Calculated properties

At the r2SCAN level, monoclinic Pb7STe6 (C2/m) (under biaxial strain of +1% in the (001) plane) shows an electron effective mass m* of 0.21 mₑ. At the rVV10 level, orthorhombic C2N2Se (Pbca) (remark: doubtful: the result may have an error that comes from the set-up or the analysis) shows an electron effective mass m* of 1.52 mₑ.